First-principles data

According to PBE+D3(BJ), a sheet of InSe has a hole mass (harmonic mean over directions) of 4.772 m_e.
According to r2SCAN, tetragonal BaSrHf2O6 (P4/mmm) (-0.5% uniaxial strain along [001]) has a theoretical band gap of 4.23 eV.
According to r2SCAN+SOC, cubic TaZn2 (Fd-3m) has a bulk modulus of 169 GPa.
At the PBEsol level, B11 TiCu (+1.5% uniaxial strain along [110], other dimensions held) (remark: doubtful) shows a uniaxial stress, positive in tension of 3.623 GPa.